| compound | symmetry | case | theory | remark | result |
|---|---|---|---|---|---|
| ordered Sn0.5Ge0.5O2 | Cmmm | +1.5% [100] uniaxial strain, lateral dimensions fixed | PBE | - | energy relative to the unstrained cell 2.695 meV/atom; uniaxial stress, positive in tension 5.557 GPa |
| ordered Hg0.4Zn0.6Se0.2Te0.8 | Imm2 | +3% (001) biaxial strain | Stillinger-Weber (force field) | - | energy relative to the unstrained cell 10.02 meV/atom; mean in-plane stress, positive in tension 1.854 GPa |
| K3Au3Sb2 | R-3m | +1.5% [0001] uniaxial strain, lateral dimensions fixed | PBE | - | energy relative to the unstrained cell 0.818 meV/atom; uniaxial stress, positive in tension 0.554 GPa |
| ordered Mg1.5Zn1.5Al2N4 | C2 | -3% [010] uniaxial strain | PBEsol | - | energy relative to the unstrained cell 6.143 meV/atom; uniaxial stress, positive in tension -5.864 GPa |
| zinc-blende BP | F-43m | -1.2% biaxial strain in the (110) plane | MACE-MPA-0 (machine-learned potential) | - | energy relative to the unstrained cell 3.752 meV/atom; mean in-plane stress, positive in tension -4.382 GPa |
| monoclinic ZrO2 | P21/c | +3% biaxial strain in the (001) plane, other dimensions held | PBEsol | - | energy relative to the unstrained cell 30.91 meV/atom; mean in-plane stress, positive in tension 13.24 GPa |
| Sr2TiRuO6 | P4/mmm | +2.4% (100) biaxial strain | PBEsol | doubtful | energy relative to the unstrained cell 12.08 meV/atom; mean in-plane stress, positive in tension 7.190 GPa |
| LaLuGeI2 | - | nanosheet, in-plane εxx = εyy = +2.4% | PET-MAD-S 1.6+D3(BJ) (machine-learned potential) | - | energy relative to the unstrained cell 7.884 meV/atom; mean in-plane stress, positive in tension 1.665 N/m |
| ordered Sn0.5Ge0.25Si0.25 | P-4m2 | +1% [110] uniaxial strain | PBE | - | energy relative to the unstrained cell 0.476 meV/atom; uniaxial stress, positive in tension 0.606 GPa |
| CuGaBr4 | C2/m | +1% [010] uniaxial strain, lateral dimensions fixed | LDA | - | energy relative to the unstrained cell 0.538 meV/atom; uniaxial stress, positive in tension 0.745 GPa |
| ordered Ge0.625Si0.375 | Cm | -2% [010] uniaxial strain | AM05 | - | energy relative to the unstrained cell 4.071 meV/atom; uniaxial stress, positive in tension -2.980 GPa |
| ordered Cd0.5Hg0.5S | P3m1 | -0.75% (0001) biaxial strain | PET-OMAD-S (machine-learned potential) | - | energy relative to the unstrained cell 0.833 meV/atom; mean in-plane stress, positive in tension -0.714 GPa |
| MoSSe | P-3m1 | -3% (0001) biaxial strain | MACE-MPA-0+D3(BJ) (machine-learned potential) | - | energy relative to the unstrained cell 32.98 meV/atom; mean in-plane stress, positive in tension -9.767 GPa |
| tetragonal K2SnCl6 | P4/mnc | +3.6% biaxial strain in (001), no Poisson relaxation | PET-OMAD-S (machine-learned potential) | - | energy relative to the unstrained cell 4.722 meV/atom; mean in-plane stress, positive in tension 0.659 GPa |
| ordered BaZr0.5Ti0.5O3 | P4/mmm | +1.5% [110] uniaxial strain, lateral dimensions fixed | PBEsol | - | energy relative to the unstrained cell 2.734 meV/atom; uniaxial stress, positive in tension 4.407 GPa |
| zincblende ZnS | F-43m | +1.6% [001] uniaxial strain | Stillinger-Weber (force field) | - | energy relative to the unstrained cell 0.817 meV/atom; uniaxial stress, positive in tension 0.831 GPa |
| ordered Sn0.5Ge0.25Si0.25O2 | Pmmm | -0.8% [100] uniaxial strain | MACE-MPA-0 (machine-learned potential) | - | energy relative to the unstrained cell 0.653 meV/atom; uniaxial stress, positive in tension -2.427 GPa |
| Al5InN6 | P31m | -3% (0001) biaxial strain | PBEsol+D3(BJ) | - | energy relative to the unstrained cell 28.04 meV/atom; mean in-plane stress, positive in tension -14.11 GPa |
| La5AgPb3 | P63/mcm | +2.4% (10-10) biaxial strain | r2SCAN | - | energy relative to the unstrained cell 8.159 meV/atom; mean in-plane stress, positive in tension 1.651 GPa |
| rutile TiO2 | P42/mnm | +1% biaxial strain in the (001) plane | MACE-MPA-0 (machine-learned potential) | - | energy relative to the unstrained cell 2.129 meV/atom; mean in-plane stress, positive in tension 3.142 GPa |
| CoAgZn2 | P4/mmm | +0.5% (001) biaxial strain | PET-MAD-S 1.6 (machine-learned potential) | - | energy relative to the unstrained cell 0.112 meV/atom; mean in-plane stress, positive in tension 0.262 GPa |
| ordered Cd0.2Zn0.8S0.2Se0.8 | R3m | +1.5% [0001] uniaxial strain | PET-OMAD-S (machine-learned potential) | - | energy relative to the unstrained cell 1.505 meV/atom; uniaxial stress, positive in tension 1.422 GPa |
| ordered W0.5Mo0.5N | Pmma | +2.4% (010) biaxial strain | PET-OMat-S (machine-learned potential) | - | energy relative to the unstrained cell 25.27 meV/atom; mean in-plane stress, positive in tension 16.07 GPa |
| 2H-MoTe2 | - | -1.5% (0001) biaxial strain | optB88-vdW | - | energy relative to the unstrained cell 5.449 meV/atom; mean in-plane stress, positive in tension -2.299 GPa |
| ordered Ba0.5Sr0.5RuO3 | P4/mmm | -1.5% biaxial strain in (100), no Poisson relaxation | MACE-MPA-0 (machine-learned potential) | - | energy relative to the unstrained cell 6.979 meV/atom; mean in-plane stress, positive in tension -5.987 GPa |
| NaLaScNbO6 | C2/m | +1% [100] uniaxial strain | PET-OMAD-S+D3(BJ) (machine-learned potential) | - | energy relative to the unstrained cell 0.847 meV/atom; uniaxial stress, positive in tension 2.194 GPa |
| otavite (CdCO3) | R-3c | -3.6% biaxial strain in the (10-10) plane | PBE | - | energy relative to the unstrained cell 13.09 meV/atom; mean in-plane stress, positive in tension -4.665 GPa |
| GaAlO3 | R3c | +1.5% (10-10) biaxial strain | PBEsol | - | energy relative to the unstrained cell 5.068 meV/atom; mean in-plane stress, positive in tension 6.163 GPa |
| W3GeSi5 | Fmm2 | +1.5% biaxial strain in the (001) plane | PBEsol | - | energy relative to the unstrained cell 9.471 meV/atom; mean in-plane stress, positive in tension 7.248 GPa |
| ordered Ge0.8Si0.2 | Imma | -2.25% biaxial strain in (010), no Poisson relaxation | Tersoff (force field) | - | energy relative to the unstrained cell 14.82 meV/atom; mean in-plane stress, positive in tension -5.026 GPa |
| MgZn7O8 | Pm | -0.8% biaxial strain in the (010) plane | PET-OMat-S (machine-learned potential) | - | energy relative to the unstrained cell 0.893 meV/atom; mean in-plane stress, positive in tension -1.420 GPa |
| CsCl-type RuSi | Pm-3m | -4.5% uniaxial strain along [001], other dimensions held | PBEsol | - | energy relative to the unstrained cell 46.93 meV/atom; uniaxial stress, positive in tension -28.09 GPa |